Q: What does r²SCAN give for arsenic replacing selenium (site 1 of 3) in Sn₄ZrS₇Se₃ (No. 156) (substitution level 1/9) (remark: doubtful: the moment doesn't fit the electron count, so bands are partly filled on this k-mesh)?
A: The cell spin magnetic moment is 0.746 μ_B and the highest spin moment of any atom is 0.217 μ_B.

Task: estimate the SevenNet-l3i5 (machine-learned potential) result for Ni₆HfSb (No. 123).
Answer: atomic volume 12.9 Å³/atom

Task: estimate the PET-OMat-S (machine-learned potential) result for a neutral vacancy on the silicon sublattice (site 3 of 6) in NiCo₃V₂Si₆ (No. 160) (36-atom supercell, referenced to the pure elements).
Answer: defect formation energy 3.09 eV

Q: What does GGA-PBEsol give for silver replacing copper in Al₇Cu₂Ca₃ (No. 12) (substitution level 1/6)?
A: The substitution energy is 0.11 eV.

Q: What does r2SCAN+rVV10 give for Ge₂Te₃ (No. 162)?
A: The density of states N(E) averaged over approximately EF ± 0.4 eV is 0.359 states/eV per atom.

Q: What does SevenNet-l3i5 (machine-learned potential) give for BiBaLiI₅Cl (No. 1)?
A: The Voigt–Reuss–Hill shear modulus is 5.14 GPa, the aggregate Young's modulus Y (VRH) is 13.41 GPa, the maximum zone-centre vibrational frequency of the computational cell is 237.3 cm-1, the ΔH_mix relative to LiBaBiCl₆ (P312) and LiBaBiI₆ (P312) is 2.085 meV/atom, the ν (Hill average) is 0.306 and the longitudinal wave speed cL in a polycrystal is 2.040 km s⁻¹.

Task: estimate the MACE-MPA-0 (machine-learned potential) result for Ca2Cu2Sn (C2/c).
Answer: K0 42 GPa

Q: What does B3PW91 give for TlKTe₂ (No. 140)?
A: The calculated energy gap is 1.15 eV.

Q: What does MS-B86bl give for tantalum replacing zirconium (next to 3 C) in AlZr₃CN (No. 164) (substitution level 1/18) (remark: doubtful: it includes the strain energy of another functional's geometry)?
A: The substitution energy is 0.19 eV.

Task: estimate the HSE result for the Ag₂K₂GeS₄ (001) surface (No. 70) (10.4-Å-thick slab).
Answer: CBM depth below vacuum 2.37 eV

Task: estimate the HSE result for the SnGaCu₂La (100) surface (No. 129) (4.4-Å-thick slab) (remark: doubtful: the cells may differ in a second way, such as a distortion that only some of them made, so their differences needn't come from the stated change).
Answer: workfunction 4.13 eV

Q: What does HISS give for the (110) surface of NbRuCu (I4mm) (9.1 Å film)?
A: The workfunction is 4.59 eV.